Simulation summary

* Li2RbAsCl6 (R-3): DFT-HSE06 calculated bandgap energy 4.52 eV